Computed values

Ti3Hf2Nb3Si8 (Pmm2) by DFT-r2SCAN (remark: doubtful: it includes the strain energy of another functional's geometry) -> ΔE<sub>f</sub> -0.4 eV per atom